Compound  Symmetry  Theory  Remark  top zone-centre optical mode [cm⁻¹]
Pd2PtMg  P4/mmm  PET-OMat-S (machine-learned potential)  without LO-TO splitting  256
CuAlSiTe4  I-4  DFT-PBEsol  without LO-TO splitting  347
Pd2NiSn  P4/mmm  DFT-r2SCAN  without LO-TO splitting  217
ordered KBr0.5I0.5  P4/mmm  PBEsol+D3  without LO-TO splitting  150
IrGe  F-43m  vdW-DF2  without LO-TO splitting  229
WV2Ti  Immm  DFT-HSE06  without LO-TO splitting  283
Pt2BaSi  P63/mmc  MACE-MPA-0 (machine-learned potential)  without LO-TO splitting  286
CrW3B4  Imm2  MACE-MPA-0 (machine-learned potential)  without LO-TO splitting  630
InKSe2  R-3m  DFT-PBEsol  without LO-TO splitting  189
CoRuO3  R-3  SevenNet-0 (machine-learned potential)  without LO-TO splitting  549
Rb2Sn3Te5  C2/m  PET-MAD-S 1.6 (machine-learned potential)  without LO-TO splitting  161
ScZr4TiGe4  P4/m  PET-OMat-S (machine-learned potential)  without LO-TO splitting  261